Computed values

Within harmonic transition-state theory on r²SCAN+rVV10//rev-vdW-DF2, the decomposition of surface-bound SiH4 to surface-bound SiH3 and H on Mo(110) with 10.7 coadsorbed Si atoms per nm² (1.12 nm² cell) (remark: the same calculation in rev-vdW-DF2 missed its lab check on clean surfaces' barriers) is found to have a 200 °C forward rate constant, log10(k/s⁻¹) of 9.6, a 300 °C forward rate constant, log10(k/s⁻¹) of 9.9, a 400 °C forward rate constant, log10(k/s⁻¹) of 10.1, a 300 °C reverse rate constant per site at unit coverages, log10(k/s⁻¹) of 0.3 and a log₁₀ of the surface reaction probability per collision from the gas phase at 300 °C of -1.7.
the reaction Ru(EtCp)(dmpd)* → Ru(CH3C(CH)CHC(CH2)CH3)(EtCp)* + H* on Ru(0001) precovered with 0.6 (EtCp) per nm² (1.59 nm² cell, dmpd: 2,4-dimethylpentadienyl) was studied in harmonic transition-state theory on rev-vdW-DF2 (remark: this method missed its lab check on clean surfaces' barriers; may be too fast, as any rise to the separated fragments isn't counted), where its 200 °C forward rate constant, log10(k/s⁻¹) equals 10.9, its 300 °C forward rate constant, log10(k/s⁻¹) equals 11.3 and its 400 °C forward rate constant, log10(k/s⁻¹) equals 11.5.